Simulation summary

BaCuAgO2 (No. 15)
functional: WC
remark: doubtful: it includes the strain energy of another functional's geometry
energy of mixing from BaAg2O2 and BaCu2O2 in the I41/amd structure: -8.504 meV/atom